DFT results

According to r²SCAN, FeTi2Si2 (C2/m) (-3% biaxial strain in the (001) plane) has a reflectance at 589 nm of 53.86 %, a refractive index at 589 nm of 3.352, a refractive index at 193 nm of 2.026 and an extinction coefficient at 193 nm of 2.073.
At the GGA-PBEsol level, Cd1 Cl2 S1 Sb2 Se1 (Cm) shows a reflectance at 589 nm of 30.01 %, a refractive index at 589 nm of 3.103, an extinction coefficient at 589 nm of 0.949, a refractive index at 193 nm of 1.034 and an extinction coefficient at 193 nm of 1.732.
According to SOGGA, Cd2 O4 Sn1 Zn1 (P2/m) (under 16 GPa) has a reflectance at 589 nm of 24.82 %, a refractive index at 589 nm of 2.390, an extinction coefficient at 589 nm of 1.107, a refractive index at 193 nm of 1.828 and an extinction coefficient at 193 nm of 1.157.
According to GGA-PBEsol, Ag4 Co3 Cu1 (P2/m) has a reflectance at 589 nm of 60.91 %, a refractive index at 589 nm of 2.247, an extinction coefficient at 589 nm of 3.529, a refractive index at 193 nm of 1.174 and an extinction coefficient at 193 nm of 1.544.
At the GGA-PBEsol level, Al2 As2 Bi2 Ga1 In1 (Cm) (lattice fixed to that of InAl2GaAs2Sb2) shows a reflectance at 589 nm of 44.36 %, a refractive index at 589 nm of 4.553, an extinction coefficient at 589 nm of 1.376, a refractive index at 193 nm of 0.891 and an extinction coefficient at 193 nm of 2.337.
At the r²SCAN level, Al5 Co1 Ir4 (P4/mmm) (+1.2% (001) biaxial strain) shows a reflectance at 589 nm of 48.84 %, a refractive index at 589 nm of 2.875, an extinction coefficient at 589 nm of 2.732, a refractive index at 193 nm of 2.385 and an extinction coefficient at 193 nm of 1.332.
At the r²SCAN level, Fe3 Ga2 Re3 (Pmmm) (remark: doubtful) shows a reflectance at 589 nm of 58.47 %, a refractive index at 589 nm of 3.693, an extinction coefficient at 589 nm of 3.680, a refractive index at 193 nm of 1.742 and an extinction coefficient at 193 nm of 2.217.
According to GGA-PBEsol, YLu2Au3 (P4/mmm) (remark: doubtful: two programs disagree under PBEsol) has a reflectance at 589 nm of 56.36 %, a refractive index at 589 nm of 1.243 and a refractive index at 193 nm of 1.620.
According to HSE06+BSE, MgZnSnO4 (Cm) has a reflectance at 589 nm of 10.56 % and a refractive index at 589 nm of 1.963.
According to GGA-PBEsol, Al2 Hf6 Pt1 (P-62m) (uniaxially strained by +1.6% along [1-100]) has a reflectance at 589 nm of 53.79 %, a refractive index at 589 nm of 3.964, an extinction coefficient at 589 nm of 3.110, a refractive index at 193 nm of 1.553 and an extinction coefficient at 193 nm of 2.022.
According to rSCAN, Zr2GePTe2 (P-4m2) has a reflectance at 589 nm of 41.91 %, a refractive index at 589 nm of 3.958, an extinction coefficient at 589 nm of 1.635, a refractive index at 193 nm of 1.538 and an extinction coefficient at 193 nm of 2.334.
According to GGA-PBEsol, Mg1 Se4 Sn2 Sr1 (Cmmm) (-1.5% (100) biaxial strain) has a reflectance at 589 nm of 50.94 %, a refractive index at 589 nm of 3.382, an extinction coefficient at 589 nm of 2.894, a refractive index at 193 nm of 1.524 and an extinction coefficient at 193 nm of 2.029.